DFT-LDA predicts that a 2D slab of NbS<sub>2</sub> has a work function of 6.3 eV.
r2SCAN meta-GGA predicts that a 2D slab of TaS<sub>2</sub> (bilayer, parallel stacking, S over S) has a work function of 6.1 eV.